H_i point defect near the interface of a-HfO₂ on a-Al₂O₃, 2.7 Å inside a-HfO₂ from interface 1, coordinated by 1 O (q = +1) or 2 Hf (q = -1); HISS (remark: one site in one model; includes a wider rearrangement of the stack; its depth differs with its charge; the same calculation in HSE06 missed its lab check); defect level (+1/-1) above EV of a-HfO₂ 4.20 eV
near-interfacial V_O defect containing 2 added F atoms, a-HfO₂ on a-SiO₂, 2.7 Å deep in a-HfO₂, measured from interface 1; TASK (remark: one site in one model; one charge is only metastable; includes a wider rearrangement of the stack; the same calculation in HSE06 missed its lab check); defect level (+1/0) above EV of a-HfO₂ -1.22 eV